First-principles data

Within transition-state theory on r2SCAN+rVV10 (no better than guessing on published processes), the initial uptake of bis(tert-butylimido)bis(dimethylamido)molybdenum after the inhibitor acetylacetone (enol) (100 Pa; a full layer wherever it stays) on bare TiN(100) surface versus an amorphous SiO2 surface with 4.1 OH per nm² (precursor partial pressure 10 Pa) (remark: this method missed its lab check on sticking probabilities; first steps on ideal surfaces, not a film's selectivity; one patch of a glass that a learned potential made; the slab has a lower form; this approach missed its lab check on selectivity; uptake on SiO2 may be too high; uptake on TiN(100) may be too low) is found to have a base-10 logarithm of the TiN(100)-to-SiO2 uptake rate ratio at 150 °C of -50.5, a base-10 logarithm of the TiN(100)-to-SiO2 uptake rate ratio at 250 °C of -43.0 and a base-10 logarithm of the TiN(100)-to-SiO2 uptake rate ratio at 350 °C of -37.9.